Simulation summary

When subsurface interstitial O under the ferromagnetic Co(0001) surface (O areal density 2.1 nm⁻², energetically preferred site between 2.15 and 4.3 Å deep) is calculated with rev-vdW-DF2, the height of the oxygen atom over the uppermost atoms of the pristine surface is -2.90 angstrom, the minimum O–Co interatomic distance is 1.90 angstrom, the Bader charge on O is -1.06 e and the change in the slab's magnetic moment is 0.5 μB.
When O in place of one Al atom 2.2 Å below the Al/Rh-terminated RhAl(110) surface (O relaxes off the site) is calculated with rev-vdW-DF2 (remark: metastable, as the impurity lies over 1 eV lower away from the site), the height of the oxygen atom over the uppermost atoms of the pristine surface is -2.08 angstrom, the O displacement from the ideal lattice site is 1.35 angstrom, the minimum O–Al interatomic distance is 1.82 angstrom, the minimum O–Rh interatomic distance is 2.02 angstrom, the Bader charge on O is -1.10 e and the maximum host-atom displacement Δr_max is 0.18 angstrom.
When one oxygen atom replacing silicon 2.1 Å into CsCl-type RuSi from the (110) facet terminated by ruthenium and silicon (O moves off-site on relaxation) is calculated with rev-vdW-DF2 (remark: metastable, as the impurity lies over 1 eV lower away from the site), the height of the oxygen atom over the uppermost atoms of the pristine surface is -2.05 angstrom, the O displacement from the ideal lattice site is 1.60 angstrom, the minimum O–Si interatomic distance is 1.73 angstrom, the minimum O–Ru interatomic distance is 2.01 angstrom, the Bader charge on O is -1.22 e and the maximum host-atom displacement Δr_max is 0.40 angstrom.
We ran rev-vdW-DF2 on O absorbed interstitially just beneath the IrAl(110) surface with Al/Ir termination (O: 2.0 at./nm², strongest-binding site ≤ 2.15 Å deep) and found that its height of the oxygen atom over the uppermost atoms of the pristine surface is -1.54 angstrom, its minimum O–Al interatomic distance is 1.81 angstrom, its minimum O–Ir interatomic distance is 2.05 angstrom and its Bader charge on O is -1.34 e.
We ran rev-vdW-DF2 on the transition state for O penetration into the Cu(100) surface (O areal density 1.7 × 10¹⁴ cm⁻², lowest-energy subsurface site no deeper than 2.15 Å ↔ lowest-energy site at 2.15–4.3 Å depth) and found that its height of the oxygen atom over the uppermost atoms of the pristine surface is -2.21 angstrom, its minimum O–Cu interatomic distance is 1.87 angstrom and its Bader charge on O is -1.03 e.
We ran rev-vdW-DF2 on interstitial oxygen just below the tantalum (110) surface (O: 1.6 at./nm², strongest-binding site ≤ 2.15 Å deep) and found that its height of the oxygen atom over the uppermost atoms of the pristine surface is -0.96 angstrom, its minimum O–Ta interatomic distance is 2.03 angstrom and its Bader charge on O is -1.36 e.
When O_Ti defect at a depth of 1.3 Å in Si-terminated C49-TiSi2(021) (axes a < c < b, O relaxes off the site) is calculated with rev-vdW-DF2 (remark: the real surface would probably be partly covered by its own adatoms), the height of the oxygen atom over the uppermost atoms of the pristine surface is 0.32 angstrom, the O displacement from the ideal lattice site is 2.28 angstrom, the minimum O–Si interatomic distance is 1.76 angstrom, the minimum O–Ti interatomic distance is 2.17 angstrom, the Bader charge on O is -1.56 e and the maximum host-atom displacement Δr_max is 0.20 angstrom.
When O in place of one Ru atom 2.1 Å below the Ru(0001) surface (O relaxes off the site) is calculated with rev-vdW-DF2, the height of the oxygen atom over the uppermost atoms of the pristine surface is -3.04 angstrom, the O displacement from the ideal lattice site is 0.98 angstrom, the minimum O–Ru interatomic distance is 1.98 angstrom, the Bader charge on O is -0.82 e and the maximum host-atom displacement Δr_max is 0.08 angstrom.
We ran rev-vdW-DF2 on O absorbed interstitially just beneath the CoAl(110) surface with Al/Co termination (7 O* per cell, areal density 10.3 nm⁻², weakest-binding one moved to its minimum-energy site in the first 2.15 Å under the surface, other O* staying adsorbed) (remark: metastable, as a structure with another adatom moved lies lower) and found that its height of the oxygen atom over the uppermost atoms of the pristine surface is -0.29 angstrom, its minimum O–Co interatomic distance is 1.80 angstrom, its minimum O–Al interatomic distance is 1.87 angstrom, its distance from O to its nearest O neighbor in the adlayer is 2.41 angstrom and its Bader charge on O is -1.40 e.
When Rh(110) with one top-layer Rh atom replaced by O (O moves off-site on relaxation) is calculated with rev-vdW-DF2, the height of the oxygen atom over the uppermost atoms of the pristine surface is 0.65 angstrom, the O displacement from the ideal lattice site is 1.79 angstrom, the minimum O–Rh interatomic distance is 1.85 angstrom, the Bader charge on O is -0.70 e and the maximum host-atom displacement Δr_max is 0.14 angstrom.
We ran rev-vdW-DF2 on the transition state for diffusion of O into the Si-terminated tetragonal MoSi2(112) surface (1.2 O atoms/nm², between its most stable site up to 2.15 Å deep and that 2.15 to 4.3 Å deep) and found that its height of the oxygen atom over the uppermost atoms of the pristine surface is -3.02 angstrom, its minimum O–Si interatomic distance is 1.81 angstrom, its minimum O–Mo interatomic distance is 1.99 angstrom and its Bader charge on O is -1.52 e.
When oxygen interstitial in the subsurface region of NbSi2(10-12) (Si-terminated) (5 O* per cell, areal density 4.9 nm⁻², weakest-binding one moved to its minimum-energy site in the first 2.15 Å under the surface, other O* staying adsorbed) is calculated with rev-vdW-DF2, the height of the oxygen atom over the uppermost atoms of the pristine surface is -1.16 angstrom, the minimum O–Si interatomic distance is 1.72 angstrom, the distance from O to its nearest O neighbor in the adlayer is 2.42 angstrom and the Bader charge on O is -1.63 e.
When the transition state for diffusion of O into the Si-terminated MnP-type RhSi(011) surface (axes b < a < c, 1.3 O atoms/nm², between its most stable site up to 2.15 Å deep and that 2.15 to 4.3 Å deep) is calculated with rev-vdW-DF2, the height of the oxygen atom over the uppermost atoms of the pristine surface is -2.79 angstrom, the minimum O–Si interatomic distance is 1.73 angstrom, the minimum O–Rh interatomic distance is 2.07 angstrom and the Bader charge on O is -1.50 e.
We ran rev-vdW-DF2 on the transition state for diffusion of O into the Al-terminated γ-TiAl(110) surface (indices of the four-atom cell, 1.5 O atoms/nm², between its most stable site on the surface and that up to 2.15 Å deep) and found that its height of the oxygen atom over the uppermost atoms of the pristine surface is -1.74 angstrom, its minimum O–Al interatomic distance is 1.82 angstrom, its minimum O–Ti interatomic distance is 1.89 angstrom and its Bader charge on O is -1.59 e.
When atomic O on the Si-terminated IrSi(011) surface (axes b < a < c, the most weakly bound atom of an adsorbed layer of 5.1 O atoms/nm² (4 per cell), with the others left on the surface, most stable site) is calculated with rev-vdW-DF2 (remark: the layer reconstructs the surface, and other reconstructions may be lower; metastable, as a structure with a displaced host atom lies lower), the height of the oxygen atom over the uppermost atoms of the pristine surface is 1.00 angstrom, the minimum O–Si interatomic distance is 1.63 angstrom, the distance from O to its nearest O neighbor in the adlayer is 3.53 angstrom and the Bader charge on O is -1.22 e.
When subsurface O (interstitial) at stepped Ir(211) (most favorable subsurface site in the 2.15–4.3 Å depth range for the most weakly adsorbed atom at a coverage of 9.6 O atoms per nm² (7 per supercell), the rest left on the surface) is calculated with rev-vdW-DF2, the height of the oxygen atom over the uppermost atoms of the pristine surface is -2.95 angstrom, the minimum O–Ir interatomic distance is 1.96 angstrom, the distance from O to its nearest O neighbor in the adlayer is 4.31 angstrom and the Bader charge on O is -0.84 e.
We ran rev-vdW-DF2 on the transition state for O penetration into the Nb(110) surface (1.6 O/nm², most stable surface site ↔ most stable subsurface site within the top 2.15 Å) and found that its height of the oxygen atom over the uppermost atoms of the pristine surface is -0.41 angstrom, its minimum O–Nb interatomic distance is 2.01 angstrom and its Bader charge on O is -1.28 e.
We ran rev-vdW-DF2 on Sc-terminated ScSi(010) with one Si atom 5.4 Å below the surface replaced by O (axes c < a < b, O relaxes off the site) and found that its height of the oxygen atom over the uppermost atoms of the pristine surface is -4.48 angstrom, its O displacement from the ideal lattice site is 1.13 angstrom, its minimum O–Sc interatomic distance is 1.98 angstrom, its Bader charge on O is -1.34 e and its maximum host-atom displacement Δr_max is 0.19 angstrom.
We ran rev-vdW-DF2 on oxygen interstitial in the subsurface region of NiSi2(111) (Si-terminated) (3 O* per cell, areal density 5.9 nm⁻², weakest-binding one moved to its minimum-energy site in the first 2.58 Å under the surface, other O* staying adsorbed) (remark: the layer reconstructs the surface, and other reconstructions may be lower; a whole plane shifted sideways, so it may depend on the slab's size) and found that its height of the oxygen atom over the uppermost atoms of the pristine surface is -0.52 angstrom, its minimum O–Si interatomic distance is 1.70 angstrom, its minimum O–Ni interatomic distance is 2.02 angstrom, its distance from O to its nearest O neighbor in the adlayer is 2.63 angstrom and its Bader charge on O is -1.55 e.
We ran rev-vdW-DF2 on O substituting for one Al atom at a depth of 4.7 Å in Al(111) (O moves off-site on relaxation) and found that its height of the oxygen atom over the uppermost atoms of the pristine surface is -5.29 angstrom, its O displacement from the ideal lattice site is 1.86 angstrom, its minimum O–Al interatomic distance is 1.82 angstrom, its Bader charge on O is -1.74 e and its maximum host-atom displacement Δr_max is 0.15 angstrom.
We ran rev-vdW-DF2 on atomic O on the Al-terminated RuAl(100) surface (1.4 O atoms/nm², most stable site) and found that its height of the oxygen atom over the uppermost atoms of the pristine surface is 1.34 angstrom, its minimum O–Al interatomic distance is 1.79 angstrom and its Bader charge on O is -1.56 e.
When one O atom filling a single Cu vacancy 1.0 Å beneath the Al-terminated (001) facet of CuAl2 (θ) (O moves off-site on relaxation) is calculated with rev-vdW-DF2, the height of the oxygen atom over the uppermost atoms of the pristine surface is 0.52 angstrom, the O displacement from the ideal lattice site is 1.70 angstrom, the minimum O–Al interatomic distance is 1.86 angstrom, the Bader charge on O is -1.75 e and the maximum host-atom displacement Δr_max is 1.09 angstrom.
When oxygen interstitial in the subsurface region of Al3Ta(110) (Al-terminated) (3 O* per cell, areal density 4.3 nm⁻², weakest-binding one moved to its minimum-energy site in the first 2.15 Å under the surface, other O* staying adsorbed) is calculated with rev-vdW-DF2, the height of the oxygen atom over the uppermost atoms of the pristine surface is -0.72 angstrom, the minimum O–Al interatomic distance is 1.83 angstrom, the minimum O–Ta interatomic distance is 2.10 angstrom, the distance from O to its nearest O neighbor in the adlayer is 4.16 angstrom and the Bader charge on O is -1.72 e.
We ran rev-vdW-DF2 on Ni/Si-terminated NiSi(111) with O at the transition state for inward diffusion (axes b < a < c, the most weakly bound atom of an adsorbed layer of 10.4 O atoms/nm² (8 per cell), with the others left on the surface, between its most stable site on the surface and that up to 2.15 Å deep) (remark: the layer reconstructs the surface, and other reconstructions may be lower; the saddle leads to a state with another adatom moved) and found that its height of the oxygen atom over the uppermost atoms of the pristine surface is 0.28 angstrom, its minimum O–Si interatomic distance is 1.69 angstrom, its distance from O to its nearest O neighbor in the adlayer is 2.53 angstrom and its Bader charge on O is -1.59 e.
When O in place of one Si atom 3.1 Å below the Ni-terminated δ-Ni2Si(100) surface (axes b < a < c, O relaxes off the site) is calculated with rev-vdW-DF2, the height of the oxygen atom over the uppermost atoms of the pristine surface is -1.97 angstrom, the O displacement from the ideal lattice site is 1.91 angstrom, the minimum O–Si interatomic distance is 1.79 angstrom, the minimum O–Ni interatomic distance is 1.92 angstrom, the Bader charge on O is -1.22 e and the maximum host-atom displacement Δr_max is 0.25 angstrom.